{"compound": "cubic Cu", "space_group": "No. 225", "system": "S atom adsorption on the (111) surface, unreconstructed vicinal (332), close-packed B-type steps (triangular microfacet), terrace width 11.7 Å, one S per 7.6 Å of step length, S at a step site bound to 2 step-edge, 1 step-foot and 2 terrace Cu", "method": "RPBE on rescaled PBEsol geometries", "remark": "not checked against measurements", "ΔE vs. lowest-energy terrace site [eV]": -0.14}
{"compound": "cubic Ag", "space_group": "No. 225", "system": "S atom adsorption on the (111) surface, S adsorbed at a mid-terrace hcp site, coordinated to 3 terrace Ag atoms, on unreconstructed stepped (557) with 14.1 Å terraces and close-packed, square-microfacet A steps, one S every 8.6 Å along the step direction", "method": "DFT (PBEsol)", "remark": "not checked against measurements; sensitive to the k-mesh", "ΔE vs. lowest-energy terrace site [eV]": 0.15}
{"compound": "hexagonal Ru", "space_group": "No. 194", "system": "H atom adsorption on the (0001) surface, (01-19) vicinal, no reconstruction, step B (close-packed, triangular microfacet), alternating A/B steps, average terrace width 10.5 Å, H* in a mid-terrace hcp hollow, CN = 3 (terrace Ru), 1 H/8.1 Å of step", "method": "r²SCAN+rVV10 on rescaled PBEsol geometries", "remark": "not checked against measurements", "ΔE vs. lowest-energy terrace site [eV]": 0.09}
{"compound": "Mo", "space_group": "Im-3m", "system": "adsorbed atomic H on the (110) surface, unreconstructed, with the step along [1-11], on the vicinal (5 4 -1) surface with terraces 11.5 Å wide, one H per 8.1 Å of step, with H at the step, bonded to 2 Mo of the step's edge and 1 Mo of the terrace", "method": "RPBE on rescaled PBEsol geometries", "remark": "not checked against measurements", "ΔE vs. lowest-energy terrace site [eV]": 0.04}